First-principles data

compound  symmetry  method  remark  heat of formation [eV/atom]
Cu6BiSbSe8  Amm2  PET-OMAD-S (machine-learned potential)  -  -0.11
Cs2HgTe2  Ibam  MACE-MPA-0+D3(BJ) (machine-learned potential)  -  -0.77
TiV3In2  Amm2  DFT (r2SCAN)  -  -0.01
GaAl2As3  Pmn21  PET-OMAD-S (machine-learned potential)  -  -0.39
InGaS3  P61  DFT (r2SCAN)  -  -0.82
Ti2Mo  I4/mmm  DFT (LDA)  doubtful: it includes the strain energy of another functional's geometry  -0.05
TiSnTaS6  Cm  r²SCAN+D3(BJ)  -  -1.12
ordered Hf2.5Zr0.5Se4  P1  DFT (r2SCAN)  -  -1.39
NaLiMg4In2Se8  Pm  DFT (PBEsol)  -  -0.98
SrGeV2O8  C2/m  DFT (PBEsol)  -  -2.39
RbKMgH4  I4mm  DFT (r2SCAN)  -  -0.34
Ti3CuZn2CdSi2  Amm2  SG4  -  -0.35